DFT results

DD-RSH-CAM gives an Au_{i} center in monoclinic hafnium oxide [P2_1/c] (remark: further charges may be stable) a zero phonon line (electron capture at charge +2) of 4.08 eV, a relaxation energy (electron capture at charge +2) of 1.64 eV, an emission peak if radiative (electron capture at charge +2) of 2.43 eV and an emission width at 300 K (electron capture at charge +2) of 0.82 eV.